Computed values

- Ba3Pt4Ga2 (C2/m): r²SCAN mean interband ε2 from 800 to 2500 nm 26